DFT results

1. tetragonal RbAgBr3 (space group I4/mmm): HSEsol density 4.75 g/cm³, energy above competing phases 12 meV/atom
2. rhombohedral TeSe2 (space group R-3m): r²SCAN+rVV10 density 5.64 g/cm³, cohesive energy 2.63 eV/atom
3. orthorhombic Na5Ag2F8 (space group Cmmm): r²SCAN density 3.95 g/cm³, cohesive energy 3.59 eV/atom, states at Fermi level 0.05 per eV per atom
4. rhombohedral NaAuF2 (space group R-3m): r²SCAN+rVV10 density 7.40 g/cm³, energy above competing phases 72 meV/atom, cohesive energy 3.57 eV/atom